Calculated properties

Task: estimate the r²SCAN result for CoCuAl3 in P3m1, no. 156.
Answer: bulk modulus 136 GPa

Q: What does r²SCAN give for MgNbB4 in P6/mmm, no. 191?
A: The bulk modulus is 203 GPa.

Task: estimate the r2SCAN+rVV10 result for KCu3S2 in P-3m1, no. 164.
Answer: bulk modulus 24 GPa

Task: estimate the r2SCAN+D4 result for BiSeBr in Pnma, no. 62.
Answer: bulk modulus 19 GPa

Task: estimate the r²SCAN result for Re5Os8Cu in P-6m2.
Answer: bulk modulus 378 GPa

Task: estimate the r²SCAN result for Cs3Cu2NbTe4I2 in I-42m, no. 121.
Answer: bulk modulus 10 GPa

Q: What does r²SCAN give for RuOsGa2Al2 in P4/mmm, no. 123?
A: The bulk modulus is 196 GPa.

Q: What does r²SCAN give for TbFe6Sn4 in R-3m, no. 166?
A: The bulk modulus is 107 GPa.